hybrid DFT (HSE06) gives a Sr-on-La substitution in A-type lanthanum sesquioxide (net spin moment: 2 μB for charge +1, 1 μB for charge 0) (remark: the same atoms are lower as another defect; from an extrapolated curve; such values missed their lab check) a structural relaxation energy of the q = +1 state from the atomic positions of the q = 0 state of 0.99 eV and an electron–phonon coupling strength (Huang–Rhys factor) in charge state +1, from the geometry of charge state 0 of 39.
LAK on r2SCAN geometries gives an O atom (bonded to 1 In, 1 Ga and 1 Zn; 1.46 Å from the defect) at interstitial H (charge +1; as a hydroxyl; nearest metals Ga at 2.3 Å, Zn at 2.5 Å, Ga at 2.7 Å, In at 2.7 Å and Ga at 3.0 Å) in amorphous In-Ga-Zn-O (In:Ga:Zn = 3:2:1) (remark: such values missed their lab check; a learned potential made the glass) a C_Q(¹⁷O) of -2.98 MHz.